When ordered Ta0.5Nb0.5S2 (P-3m1, #164) (-2% biaxial strain in the (0001) plane) is calculated with SCAN+rVV10, the density of states within about 0.4 eV of the Fermi level is 0.625 states/eV per atom. We ran GGA-PBEsol on Pd7Ge2Si2 (P3m1, #156) and found that its density of states within about 0.4 eV of the Fermi level is 0.344 states/eV per atom. We ran HSEsol on intermetallic LiNbIrAl (P-42m, #111) and found that its density of states within about 0.4 eV of the Fermi level is 0.127 states/eV per atom. We ran r2SCAN+SOC on Sn2Si4C5Ge (Pmm2, #25) (at 15 GPa) and found that its density of states within about 0.4 eV of the Fermi level is 0.079 states/eV per atom. When the palladium platinum selenide PdPt3Se8 (R-3, #148) (+2.4% biaxial strain in the (0001) plane) is calculated with GFN1-xTB (tight binding), the density of states within about 0.4 eV of the Fermi level is 0.483 states/eV per atom, the energy relative to the unstrained cell is 7.583 meV/atom and the mean in-plane stress, positive in tension is 2.437 GPa. We ran BEEF-vdW on intermetallic BaNi2Zn3 (Cmcm, #63) and found that its density of states within about 0.4 eV of the Fermi level is 0.581 states/eV per atom. When Fe2Co2Pd4As3P (Fmm2, #42) (+2.4% shear strain between [010] and [001]) is calculated with r2SCAN meta-GGA, the density of states within about 0.4 eV of the Fermi level is 0.741 states/eV per atom, the energy relative to the unstrained cell is 0.642 meV/atom and the shear stress is 0.667 GPa. When the tantalum ruthenium oxide TaRu3O8 (C2/m, #12) (at 5 GPa) is calculated with MS-PBEl, the density of states within about 0.4 eV of the Fermi level is 0.607 states/eV per atom. When Mg2CuAu3Zn10 (Cm) is calculated with HSE06 hybrid DFT, the density of states within about 0.4 eV of the Fermi level is 0.235 states/eV per atom. When the silver tin antimonide Ag8Sn2Sb (C2/m, #12) is calculated with r2SCAN meta-GGA, the density of states within about 0.4 eV of the Fermi level is 0.279 states/eV per atom. When intermetallic CrPt4 (P-1, #2) is calculated with r2SCAN meta-GGA, the density of states within about 0.4 eV of the Fermi level is 1.120 states/eV per atom and the largest spin moment on one atom is 3.098 μB. We ran r2SCAN meta-GGA on CaRhAs (P213) (at 6 GPa) and found that its density of states within about 0.4 eV of the Fermi level is 0.301 states/eV per atom. We ran HISS on intermetallic Ti8AgPdZn2 (I4/mmm, #139) (+1% uniaxial strain along [001], other dimensions held) and found that its density of states within about 0.4 eV of the Fermi level is 0.390 states/eV per atom. When VWSe3Te (C2/m, #12) is calculated with DFT-LDA, the density of states within about 0.4 eV of the Fermi level is 0.514 states/eV per atom. When intermetallic AgMg5 (I4/mcm, #140) is calculated with HSEsol, the density of states within about 0.4 eV of the Fermi level is 0.326 states/eV per atom. When Ga6C3N2 (R-3m, #166) is calculated with vdW-DF-cx, the density of states within about 0.4 eV of the Fermi level is 0.061 states/eV per atom. When IrNi3Ge2 (P3m1) is calculated with DFT-LDA, the density of states within about 0.4 eV of the Fermi level is 0.604 states/eV per atom. We ran GGA-PBEsol on the chromium niobium titanium nitride Cr3NbTi2N6 (P3m1, #156) and found that its density of states within about 0.4 eV of the Fermi level is 0.515 states/eV per atom, its spin polarisation near the Fermi level is 25.40 % and its largest spin moment on one atom is 2.277 μB. We ran GGA-PBEsol on intermetallic ZrTiIr4Cu2 (P4/mmm, #123) and found that its density of states within about 0.4 eV of the Fermi level is 0.711 states/eV per atom. When Sc3UCo6Ge2 (P3m1) (+3% biaxial strain in the (0001) plane, other dimensions held) is calculated with HSE06 hybrid DFT, the density of states within about 0.4 eV of the Fermi level is 0.517 states/eV per atom, the energy relative to the unstrained cell is 22.60 meV/atom and the mean in-plane stress, positive in tension is 7.992 GPa. We ran r2SCAN meta-GGA on Pt4CoCuAl6 (I4/mmm) (-1% biaxial strain in the (001) plane) and found that its density of states within about 0.4 eV of the Fermi level is 0.339 states/eV per atom, its energy relative to the unstrained cell is 0.992 meV/atom and its mean in-plane stress, positive in tension is -1.260 GPa. We ran GGA-PBEsol on intermetallic ZrNbZn6 (Amm2, #38) and found that its density of states within about 0.4 eV of the Fermi level is 0.514 states/eV per atom. We ran TASK on AuCu2GeTe4 (Fmm2, #42) and found that its density of states within about 0.4 eV of the Fermi level is 0.410 states/eV per atom. When Mn4Hg2SeTe5 (Cm, #8) is calculated with GGA-PBEsol, the density of states within about 0.4 eV of the Fermi level is 0.411 states/eV per atom, the spin polarisation near the Fermi level is -62.55 % and the largest spin moment on one atom is 4.294 μB.